Calculated properties

At the hybrid DFT (HSE06) level, a film, in (010) orientation, of Hf2S3 (about 11 Å thick) shows a WF of 3.88 eV.

According to MS1, the (11-20) facet of As2HfNi2 [P-3m1] (3.9 Å film) has a WF of 4.68 eV.

At the DFT (LDA) level, a (110) film of VIr8 (about 11 Å thick ({100} on the underlying cubic axes), with Rh for the outermost Ir) shows a WF of 5.22 eV.

At the DFT (r2SCAN) level, the (110) facet of Ca4In5Y [P4/mmm] (5.4 Å film) shows a WF of 3.23 eV.